First-principles data

Crystal & Space group & Theory & Longest distance from Hf to its first shell of neighbours [Å] \\
\hline
orthorhombic ordered Hf0.25Zr0.5Ti0.25O2 & C222 & DFT (r2SCAN) & 2.077 \\